monoclinic Ba₆Te₃Se₂S in C2/m, No. 12
functional: r²SCAN+rVV10
per-axis rms displacement of Ba atoms from equilibrium at 298 K: 0.107 angstrom
per-axis rms displacement of Te atoms from equilibrium at 298 K: 0.109 angstrom
per-axis rms displacement of Se atoms from equilibrium at 298 K: 0.109 angstrom
per-axis rms displacement of S atoms from equilibrium at 298 K: 0.114 angstrom

monoclinic K₃PuO₄(OH)₂·2H₂O in P2₁/c, No. 14
functional: r2SCAN
per-axis rms displacement of K atoms from equilibrium at 298 K: 0.139 angstrom
per-axis rms displacement of Pu atoms from equilibrium at 298 K: 0.096 angstrom
per-axis rms displacement of O atoms from equilibrium at 298 K: 0.135 angstrom
per-axis rms displacement of H atoms from equilibrium at 298 K: 0.171 angstrom

Y2CoTiO6 in P21/c
functional: r²SCAN+U
per-axis rms displacement of Y atoms from equilibrium at 298 K: 0.070 angstrom
per-axis rms displacement of Co atoms from equilibrium at 298 K: 0.066 angstrom
per-axis rms displacement of Ti atoms from equilibrium at 298 K: 0.063 angstrom
per-axis rms displacement of O atoms from equilibrium at 298 K: 0.077 angstrom

tetragonal Al₂NiS₄ in P4₁22, No. 91
functional: r2SCAN
per-axis rms displacement of Ni atoms from equilibrium at 298 K: 0.081 angstrom
per-axis rms displacement of Al atoms from equilibrium at 298 K: 0.080 angstrom
per-axis rms displacement of S atoms from equilibrium at 298 K: 0.076 angstrom